First-principles data

Ti4AuZn in P4/mmm / DFT-PBEsol / basal-plane ρλ 14.35 10⁻¹⁶ Ω m² / c-axis resistivity–mean free path product 18.20 10⁻¹⁶ Ω m² / Poisson's ratio (Voigt–Reuss–Hill average) 0.308 / longitudinal wave speed cL in a polycrystal 5.263 km/s / polycrystalline shear wave velocity 2.774 km/s / Debye temperature from elastic constants 365.6 K
Ir-Rh compound IrRh in P-6m2 / AM05 / basal-plane ρλ 4.770 10⁻¹⁶ Ω m² / c-axis resistivity–mean free path product 3.071 10⁻¹⁶ Ω m²
Ba-Sr-Zn compound BaSr3Zn2 in P4mm / DFT-PBEsol / basal-plane ρλ 17.19 10⁻¹⁶ Ω m² / c-axis resistivity–mean free path product 31.00 10⁻¹⁶ Ω m² / Poisson's ratio (Voigt–Reuss–Hill average) 0.213 / longitudinal wave speed cL in a polycrystal 3.027 km/s / polycrystalline shear wave velocity 1.827 km/s / Debye temperature from elastic constants 181.3 K
Ta2AlC (tantalum aluminum carbide) in R-3m / DFT-PBEsol / basal-plane ρλ 8.801 10⁻¹⁶ Ω m² / c-axis resistivity–mean free path product 9.737 10⁻¹⁶ Ω m²
Co-Cu-Sn compound CoCuSn2 in P-3m1 / r²SCAN+rVV10 / basal-plane ρλ 7.428 10⁻¹⁶ Ω m² / c-axis resistivity–mean free path product 17.91 10⁻¹⁶ Ω m²
WMoN2 (tungsten molybdenum nitride) in P3m1 / MS-PBEl / basal-plane ρλ 10.62 10⁻¹⁶ Ω m² / c-axis resistivity–mean free path product 7.138 10⁻¹⁶ Ω m²
Zr-Zn compound Zr3Zn in I4/mmm / DFT-PBEsol / basal-plane ρλ 19.07 10⁻¹⁶ Ω m² / c-axis resistivity–mean free path product 23.57 10⁻¹⁶ Ω m²
Y2HfNbSi2 (yttrium hafnium niobium silicide) in P-4m2 / DFT-PBEsol / basal-plane ρλ 18.16 10⁻¹⁶ Ω m² / c-axis resistivity–mean free path product 35.73 10⁻¹⁶ Ω m² / Poisson's ratio (Voigt–Reuss–Hill average) 0.298